Calculated properties

calcium tantalum oxide CaTa2O6 (C2/m) / GW (G0W0 from r2SCAN) / calculated band gap: 6.43 eV; vs expt.: CaTa2O6 (phase not stated): band gap = 4.0 eV
Al2BP2As (P3m1), -0.5% equibiaxial strain in (0001) / WC / calculated band gap: 0.95 eV
Cs2NaGaH6 (Fm-3m) / DD-RSH-CAM / calculated band gap: 3.15 eV
Hf2SnS3Se3 (P3m1) / vdW-DF-C09 / calculated band gap: 0.19 eV
VAl2 (Cmmm), on the lattice of TiAl2 / HSE12s / calculated band gap: 0.00 eV
Fr2WOCl5 (I4mm), +3% biaxial strain parallel to (001), zero out-of-plane strain / HSE06 hybrid DFT / calculated band gap: 0.00 eV
CaPd2Pt2Ag intermetallic (Imm2) / r2SCAN meta-GGA / calculated band gap: 0.00 eV
rubidium gold sulfide RbAuS2 (Pmmm) / HSE06 hybrid DFT / calculated band gap: 1.41 eV
BaPdO3 (P6322) / B3PW91 / calculated band gap: 3.71 eV
Ba2LaNbO6 (R-3), on the lattice of Ba2LaBiO6 / HSE06 hybrid DFT / calculated band gap: 4.54 eV
CGeSi6 (Cm) / HISS (remark: doubtful) / calculated band gap: 0.35 eV
Rh2AgIn3 (P4/mmm) / HSE06 hybrid DFT / calculated band gap: 0.00 eV
MnP-type PtGe (Pnma), +1.5% equibiaxial strain in (100) / HSE06 hybrid DFT / calculated band gap: 0.00 eV; vs expt.: unstrained PtGe (B31, Pnma): band gap = 0 eV (a metal, no gap)
scandium cobalt iridium boride ScCoIr2B2 (Cccm), -2% equibiaxial strain in (010) / DFT-LDA / calculated band gap: 0.00 eV
barium palladium telluride BaPdTe (F-43m) / LAK / calculated band gap: 0.98 eV
MgTe (P42/mnm), at 0.5 GPa / HSE06 hybrid DFT / calculated band gap: 3.33 eV; vs expt.: MgTe (zincblende, F-43m) at ambient pressure: band gap = 3.4 eV (direct, low temperature)